DFT results

trigonal Zn$_2$Pb$_3$SnS$_6$ (zinc lead tin sulfide) [P3m1, no. 156] by HSE06 (remark: doubtful: it includes the strain energy of another functional's geometry) → formation enthalpy -0.46 eV atom⁻¹
rhombohedral MgZn$_4$Se$_2$Te$_3$ [R3m, no. 160], +2% [11$\bar{2}$0] uniaxial strain, lateral dimensions fixed by HSE06 → theoretical E$_g$ 1.51 eV
tetragonal BaPbCl$_4$ (barium lead chloride) [P4/mmm, no. 123] by LDA → cell volume per atom 28.0 Å³ per atom
rhombohedral intermetallic CoSnBi [R$\bar{3}$m, no. 166] by HSE06+D3(BJ) → N(E) within ~0.2 eV of E$_F$ 0.449 states/eV per atom